When a sheet of ScNbN₂Br₂ in Pmm2, No. 25 (2L) is calculated with PBE+D3(BJ), the cleavage energy Ecl is 0.3 J/m2.

We ran DFT (PBEsol) on the (100) facet of YSc₄N₅ in C2/m, No. 12 (t_film = 9.3 Å) and found that its computed band gap is 0.6 eV.

We ran rev-vdW-DF2 on a neutral Cu interstitial in 2H-tungsten disulfide (24 atoms/cell) and found that its largest displacement magnitude among host-lattice atoms is 0.180 Å.

When the (112̄0) facet of CdZnS₂ in P3m1, No. 156 (t_film = 7.9 Å) is calculated with PBE+D4, the electron affinity χ is 3.9 eV.

We ran PBE+D3(BJ) on In2Ga2Se3Te in P1 (under +1% of biaxial strain in the (100) plane (on the ordered crystal's own axes)) and found that its computed occupied-unoccupied gap is 0.195 eV.

We ran r2SCAN meta-GGA on a neutral Te vacancy (site 1 of 4) in SnGe₄STe₄ in Cm, No. 8 (30-atom simulation cell, with respect to the elemental phases) (remark: doubtful: it includes the strain energy of another functional's geometry) and found that its energy of formation is 1.8 eV.

We ran r2SCAN+rVV10 on a neutral Se-on-W antisite in NbWSe4 in P-6m2 (under -2.4% of biaxial strain in the (0001) plane, 24-atom cell) and found that its average DOS within approximately ±0.4 eV of the Fermi level is 0.547 states/eV per atom.

We ran DFT (PBEsol) on the (001) facet of NiFe in Pmma, No. 51 (t_film = 8.6 Å) and found that its total magnetic moment per atom is 1.7 μB/atom.

We ran HSE06@PBE on lithium hydride in R3̄m, No. 166 (biaxially strained by -2.4% in the (111) plane) and found that its computed widest gap in the density of states around EF is 3.950 eV and its computed occupied-unoccupied gap is 3.950 eV.

When a neutral Te-on-W antisite in WMoSe2Te2 in P-6m2 (24-atom cell) is calculated with rev-vdW-DF2, the average outward movement of the atoms coordinating the defect site is 0.150 Å and the largest displacement magnitude among host-lattice atoms is 0.191 Å.

We ran r2SCAN0 on LiMnF₃ in R3̄, No. 148 and found that its computed widest gap in the density of states around EF is 6.973 eV, its computed occupied-unoccupied gap is 6.973 eV and its largest atomic spin magnetic moment is 4.656 Bohr magnetons.

We ran DFT (PBEsol) on Y3Si2I in P-3m1 and found that its lowest optical phonon frequency at Γ (imaginary shown as negative) is 69.94 1/cm.